DFT results

1. Ge(110):H (1 H per top Ge), etch step (*Ge)(*GeH)GeF2 + HF(g) + HF(g) → (*Ge)GeF3 + *GeH2 + HF(g) (HF breaking the Ge-Ge chain bond, with a second HF as the proton's relay; once the site has reacted with 1 HF), 1.36 nm² cell: HSE06-D3(BJ)//r²SCAN+rVV10 (remark: its k-points omit Γ, so the gap may be too wide) calculated E_gap (thin slab, incl. surface states, before reaction) 2.40 eV, highest occupied orbital energy of the initial slab on the absolute vacuum scale -5.41 eV, LUMO level of the slab before the etch step (E_vac = 0) -3.01 eV, calculated E_gap (thin slab, incl. surface states, TS) 1.39 eV, calculated HOMO–LUMO gap of the thin slab after the step (including surface states, any gaseous product removed) 2.16 eV, E_HOMO of the reacted slab (E_vac = 0, any gas product removed) -5.67 eV
2. amorphous Ga-Zn-O with Ga:Zn = 1:5, O atom (of those within 4 Å) whose 1s level changes most at an O vacancy holding one H (charge -1; with two electrons trapped on metals): LAK ΔSCF on r²SCAN geometries (remark: not checked against measurements; a learned potential made the glass; some sites may ionize in a larger cell; some sites aren't minima in HSE06; most sites are probably less stable than at charge +1) 1σ scatter in ΔEB(O 1s) over 25 sites 0.49 eV